We ran RPBE ΔSCF on r2SCAN+rVV10 geometries on a surface Ir atom (bonded to H and 9 Ir; level with the adsorbate-free surface's top heavy atom) beside intact adsorbed SiH2(NEt2)2 on bare Ir(111) (coverage 0.63 per nm²) (remark: its lab check passed, but had no case like this; at best metastable, as a reacted form is lower) and found that its core-level Ir 4f7/2 binding energy (from the Fermi level, calibrated to one measured line) is 60.45 eV and its core-level Ir 4f7/2 binding-energy shift (relative to the substrate's own line) is -0.35 eV.